Calculated properties

[rev-vdW-DF2 on r2SCAN+rVV10 geometries] SiOₓ glass (x = 1.5, simulated as Si44O66), reaction Si-O + NH3 → Si-NH2 + H-O of one molecule with one Si-O bond, one representative site, d(Si–O) = 1.61 Å, ∠Si–O–Si = 165°, attacked Si bound to 4 O, leaving O to 2 Si (remark: the same calculation in r2SCAN+rVV10 missed its lab check on reaction energies; the glass is a bond-switching model; other bonds change too): reaction energy (from the free gas and the empty glass, negative if favourable) = 1.22 eV
[ωB97X-D3(BJ)] gas-phase ligand transfer Sn(N(CH3)2)4 + Al(CH3)3 -> Sn(N(CH3)2)3(CH3) + Al(N(CH3)2)(CH3)2: Sn-N distance (reacting bond in the first reactant) = 2.01 Å, Sn-N Mayer bond order (reacting bond in the first reactant) = 0.87, Hirshfeld charge on the Sn in the first reactant = 0.66 e, Al-C distance (reacting bond in the second reactant) = 1.96 Å, Al-C Mayer bond order (reacting bond in the second reactant) = 1.05, Hirshfeld charge on the Al in the second reactant = 0.59 e